Simulation summary

compound	system	method	remark	result
α-cristobalite SiO2(101) with 4.9 single silanols per nm²	reaction O-H* + BCl3 + NH3 → O-BCl2* + NH3·HCl (first ligand exchange), 1.63 nm² cell	RPBE//r2SCAN+rVV10	r2SCAN+rVV10 missed its lab check on barriers; a higher saddle may lie on the way; the saddle covers only a later part of the step	activation barrier from the start of the path 0.17 eV; transition-state energy relative to the separated reactants -1.07 eV
dimerized Ge(100)-(2×1) with one terminal Ge-H bond per dimer atom	etch step (*Ge)2(*GeH)Ge(OH) + HF(g) → (*Ge)2GeF(OH) + *GeH2 (HF breaking the Ge-Ge dimer bond), 1.28 nm² supercell	rev-vdW-DF2//r2SCAN+rVV10	r2SCAN+rVV10 missed its lab check on barriers	activation energy E_a with respect to the adsorbed reactant state 1.38 eV; transition-state energy relative to the separated reactants 0.74 eV; energy barrier for the reverse reaction 1.29 eV